Simulation summary

crystal, case, functional, remark, "electron affinity (from the bulk band edge, mean of both faces) [eV]"
unsupported 3-cation-layer ZrO2 (110) slab cleaved from the centrosymmetric orthorhombic Pbcn phase, "indexed on a 5.0 × 5.6 × 5.2 Å cell, bare", r2SCAN+rVV10, not checked against measurements; the Pbcn crystal isn't quite a minimum; it may have no barrier to the lower form; only metastable; the k-mesh can miss a band edge, 1.58
free-standing rock-salt (Fm-3m) MgO(210) slab with 26 cation layers, bare, one-shot HSE06 on r2SCAN+rVV10 orbitals and geometries, not checked against measurements; the k-mesh can miss a band edge, -0.19